Simulation summary

## Ag2BiGaS4 (space group I-42m)
CAM-B3LYP results
theoretical Eg: 3.76 eV

## Hf2TiSSe5 (space group P3m1), +0.5% (0001) biaxial strain
HSE06+D3 results
theoretical Eg: 0.65 eV

## In3Ga4P6As (space group R3m)
GGA-PBEsol results
theoretical Eg: 0.63 eV

## PtTi4Al5 (space group P4/m), uniaxially strained by +2.4% along [001]
HSE results
theoretical Eg: 0.00 eV

## Ca5Sc3 (space group Cmmm)
LDA results
theoretical Eg: 0.00 eV

## B2 CoFe (space group Pm-3m), +3% biaxial strain in the (110) plane
r²SCAN results
theoretical Eg: 0.00 eV
measured: unstrained CoFe (phase not stated): band gap 0 eV (metallic, no gap)

## Y2Ga2Ge2N (space group I4/mmm)
GGA-PBEsol results
theoretical Eg: 0.00 eV

## TiNbNi2Zn2 (space group P-3m1), -1.5% (0001) biaxial strain
r²SCAN results
theoretical Eg: 0.00 eV

## Ce2Se2BrCl (space group P-4m2)
GGA-PBEsol results
theoretical Eg: 0.00 eV

## TaS2 (tantalum(IV) sulfide) (space group R-3m), uniaxially strained by -2% along [11-20]
BEEF-vdW results
theoretical Eg: 0.00 eV

## AgSnBi (space group I4mm)
LDA results
theoretical Eg: 0.00 eV

## C29H23OP (space group Cc)
DD-r2SCANH results
theoretical Eg: 5.97 eV